Calculated properties

According to r²SCAN, ordered W0.25Mo0.75N [P-6m2] has a density of states within about 0.4 eV of the Fermi level of 0.369 states/eV per atom.
According to LDA, FeMo2 [P-3m1] (P-3m1 order with 67% unlike pairs) has a density of states within about 0.4 eV of the Fermi level of 1.070 states/eV per atom, a spin polarisation near the Fermi level of 24.53 % and a largest spin moment on one atom of 1.710 μB.